DFT results

## Zn4B6O13 in I-43m
r2SCAN+rVV10 results
enthalpy of formation: -2.35 eV atom⁻¹